{"formula": "α-quartz GeO2", "sg": "P3121", "case": "Be migration by the interstitial mechanism, path: the lowest for long-range travel along one line, charge +2", "xc": "DFT-r2SCAN", "remark": "not checked against measurements", "migration barrier at a hydrostatic volume change of -1.5% [eV]": 0.496, "migration barrier at a hydrostatic volume change of +1.5% [eV]": 0.485, "migration barrier at -2% biaxial strain in the (001) plane [eV]": 0.508, "migration barrier at +2% biaxial strain in the (001) plane [eV]": 0.473, "migration barrier at -1% strain under uniaxial stress along [100] in the most favourable orientation [eV]": 0.518, "migration barrier at +1% strain under uniaxial stress along [100] in the most favourable orientation [eV]": 0.498}
{"formula": "BN (boron nitride)", "sg": "F-43m", "case": "interstitial sulfur (S_i) diffusion, path: the lowest for long-range travel, charge 0", "xc": "DFT-r2SCAN", "remark": "a rival form or path lies close; not checked against measurements", "migration barrier at a hydrostatic volume change of -1.5% [eV]": 4.824, "migration barrier at a hydrostatic volume change of +1.5% [eV]": 4.850, "migration barrier at -2% biaxial strain in the (001) plane in the most favourable orientation [eV]": 5.143, "migration barrier at +2% biaxial strain in the (001) plane in the most favourable orientation [eV]": 4.724, "migration barrier at -1% strain under uniaxial stress along [110] in the most favourable orientation [eV]": 4.761, "migration barrier at +1% strain under uniaxial stress along [110] in the most favourable orientation [eV]": 4.816}